Q: What does PET-OMat-S (machine-learned potential) give for WMoRh2 (space group Pmmm) (remark: without LO-TO splitting)?
A: The highest Γ-point phonon frequency is 236 cm^-1.

Q: What does CAM-B3LYP give for monoclinic Cd3Hg3Se2Te4 (space group Cm) (uniaxial [010] strain of -1.2%)?
A: The computed E_gap is 3.00 eV.

Q: What does HSE06 give for rhombohedral BaSrPdGa (space group R3m) (at 6 GPa)?
A: The computed E_gap is 0.00 eV.

Task: estimate the rVV10 result for monoclinic SnSeS4 (space group P2/m).
Answer: V/N 22.7 Å3/atom